PBEsol run on AlN in P63mc, ordered alloy with boron at a site fraction x = 1/4 on the aluminum sublattice, WZ structure, P3m1 Al3BN4 cell, charge state q = 0, B substituted on whole (0001) planes finished: average lattice parameter a referred to the host unit cell = 2.994 angstrom, c_avg (host-cell basis) = 4.835 angstrom